Simulation summary

[HSE06] 2H-MoSe2, iron interstitial defect (remark: a lower state may be missing; this method missed its lab check): maximum stable charge state = 2 e
[HSE06] CaF2 (Fm-3m), Nb on Ca's site: maximum stable charge state = 3 e, q_min (lowest stable charge state) = -1 e
[r2SCAN with HSE06 band edges] orthorhombic SrBi2Ta2O9 (No. 36), potassium interstitial defect (remark: a lower state may be missing): maximum stable charge state = 1 e, q_min (lowest stable charge state) = 0.00 e
[HSE06] rhombohedral BaTiO3, arsenic substitutional on oxygen (remark: not checked against measurements): maximum stable charge state = 7 e
[r2SCAN with HSE06 band edges] ordered Ga0.875Al0.125As (No. 216), potassium substitutional on aluminum, chemically ordered alloy: maximum stable charge state = 0.00 e, q_min (lowest stable charge state) = -2 e
[DD-RSH-CAM] rhombohedral Bi2Se3 (R-3m), Si on Bi's site (remark: this method missed its lab check): maximum stable charge state = 1 e, q_min (lowest stable charge state) = 0.00 e
[r2SCAN with HSE06 band edges] B-Ta2O5, bromine substitutional on oxygen, site 4e (2 × Ta, mean bond length 1.91 Å) (remark: a further charge may be stable; this method missed its lab check): maximum stable charge state = 7 e
[DD-RSH-CAM] MgAl2O4 spinel, potassium substitutional on aluminum: maximum stable charge state = 2 e, q_min (lowest stable charge state) = -2 e
[r2SCAN with HSE06 band edges] HfO2 (Pca21), C on Hf's site (remark: a further charge may be stable): maximum stable charge state = 3 e
[DD-RSH-CAM] ordered Mg0.125Zn0.875Se (No. 216), silicon interstitial defect, chemically ordered alloy (remark: a lower state may be missing; the guest may have taken a host atom's site; a further charge may be stable; this method missed its lab check): maximum stable charge state = 4 e
[r2SCAN with HSE06 band edges] α-AlF3, bismuth substitutional on aluminum (remark: the carriers may be the host's own; a charge may not be stable): maximum stable charge state = 2 e
[DD-RSH-CAM] alpha-TeO2 (P41212), interstitial Pd (remark: a lower state may be missing; a further charge may be stable; this method missed its lab check): maximum stable charge state = 4 e, q_min (lowest stable charge state) = 0.00 e
[r2SCAN with HSE06 band edges] cubic SrTiO3, palladium substitutional on strontium: maximum stable charge state = 2 e, q_min (lowest stable charge state) = -2 e
[HSE06] ceria (CeO2) (Fm-3m), Mn on Ce's site (remark: a charge may not be stable; this method missed its lab check): maximum stable charge state = 3 e
[r2SCAN+rVV10 with HSE06 band edges] galena (PbS) (No. 225), molybdenum substitutional on lead (remark: a charge may not be stable; a further charge may be stable; this method missed its lab check): maximum stable charge state = 4 e
[HSE06] Ta3N5 (Cmcm), interstitial Pd (remark: a lower state may be missing; a further charge may be stable; this method missed its lab check): maximum stable charge state = 2 e, q_min (lowest stable charge state) = 0.00 e
[HSE06] ZrO2 (P42/nmc), Be on Zr's site: maximum stable charge state = 4 e, q_min (lowest stable charge state) = -2 e
[HSE06] luzonite Ga0.75Al0.25As, hydrogen interstitial defect, chemically ordered alloy (remark: a lower state may be missing): maximum stable charge state = 1 e, q_min (lowest stable charge state) = -1 e
[DD-RSH-CAM] α-Ga2O3, silver interstitial defect (remark: a lower state may be missing; the carriers may be the host's own; a charge may not be stable; the guest may have taken a host atom's site; this method missed its lab check): maximum stable charge state = 5 e
[DD-RSH-CAM] c-BN, platinum interstitial defect (remark: a lower state may be missing; a further charge may be stable; this method missed its lab check): maximum stable charge state = 2 e
[HSE06] ordered Ga0.125Al0.875N (No. 8), manganese interstitial defect, chemically ordered alloy (remark: a lower state may be missing; a charge may not be stable; this method missed its lab check): maximum stable charge state = 4 e, q_min (lowest stable charge state) = -2 e
[DD-RSH-CAM] InAl3P4 (P-43m), Mo on Al's site, an ordered alloy: maximum stable charge state = 1 e, q_min (lowest stable charge state) = -1 e
[DD-RSH-CAM] ordered GeSe0.25S0.75 (No. 2), magnesium interstitial defect, chemically ordered alloy (remark: a further charge may be stable; a lower state may be missing; this method missed its lab check): maximum stable charge state = 2 e
[HSE06] ordered In0.5Al0.5P (No. 115), titanium substitutional on aluminum (remark: this method missed its lab check): maximum stable charge state = 1 e, q_min (lowest stable charge state) = -1 e